Au3 Cd1 in Pm-3m was studied in vdW-DF-C09, where its calculated energy band gap equals 0.00 eV.
K2HF in P4/mmm (+3% biaxial strain in the (110) plane) was studied in GW (G0W0 from PBE), where its calculated energy band gap equals 6.76 eV.
Fe1 Na1 O6 Y2 in R-3 ([0001] axis strained uniaxially by +3%) was studied in hybrid DFT (HSE06), where its calculated energy band gap equals 2.82 eV.
Cs2 Mn1 Te2 in Ibam ([010] axis strained uniaxially by -4.5%) was studied in DFT (r2SCAN), where its calculated energy band gap equals 1.85 eV.
Within hybrid DFT (HSE06), Bi2 Sc2 Se3 Te3 in Cm (under an applied pressure of 3 GPa) is found to have a calculated energy band gap of 0.44 eV.
Within LDA (VWN), CoNi3Sn8 in P4/mmm is found to have a calculated energy band gap of 0.00 eV.
Sr3ZrHf2O9 in P4/mmm was studied in DFT (r2SCAN), where its calculated energy band gap equals 4.05 eV.
TaVO5 in C2/m was studied in LAK, where its calculated energy band gap equals 2.04 eV.